With r2SCAN meta-GGA, we obtain for Hf8GeSi7 [P-1, No. 2] a shear modulus of 99 GPa and a Young's modulus of 245 GPa.
With r2SCAN meta-GGA, we obtain for the Sr-Ag-Zn compound Sr3Ag4Zn4 [Immm, No. 71] a shear modulus of 15 GPa and a Young's modulus of 41 GPa.
Calculations on ErCo2Si2 (erbium cobalt silicide) [I4/mmm, No. 139] with r2SCAN meta-GGA yield a shear modulus of 111 GPa and a Young's modulus of 271 GPa.
With r²SCAN+U+rVV10, we obtain for LiMo2O4 [Imma] a shear modulus of 43 GPa and a Young's modulus of 112 GPa.
Calculations on LaIrGe3 (lanthanum iridium germanide) [I4mm, No. 107] with r2SCAN meta-GGA yield a shear modulus of 55 GPa and a Young's modulus of 142 GPa.
With r2SCAN meta-GGA, we obtain for Hf3Ge [P42/n] a shear modulus of 69 GPa and a Young's modulus of 175 GPa.
With r2SCAN meta-GGA, we obtain for Ti8Sn4ON3 [P-3m1] a shear modulus of 64 GPa and a Young's modulus of 166 GPa.
With r²SCAN+rVV10, we obtain for orthorhombic magnesium germanium nitride a shear modulus of 91 GPa and a Young's modulus of 231 GPa.
With r²SCAN+D4, we obtain for AgC6O2N2H5S [P2_1/c, No. 14] a shear modulus of 10 GPa and a Young's modulus of 27 GPa.
With r²SCAN+rVV10, we obtain for SrAs2P [C2/m] a shear modulus of 26 GPa and a Young's modulus of 66 GPa.
With r²SCAN+rVV10, we obtain for LiGd2S3 (lithium gadolinium sulfide) [C2/c, No. 15] a shear modulus of 45 GPa and a Young's modulus of 112 GPa.
Calculations on ScMnSi (scandium manganese silicide) [Pnma, No. 62] with r2SCAN meta-GGA yield a shear modulus of 72 GPa and a Young's modulus of 172 GPa.